{"compound": "hexagonal Al4SiC4", "space_group": "P6_3mc, hexagonal", "method": "G0W0 with the Wannier-Mott model (from r2SCAN)", "remark": "with the binding by the Wannier-Mott model", "energy of the lowest direct exciton by G0W0 and the Bethe-Salpeter equation [eV]": 2.86}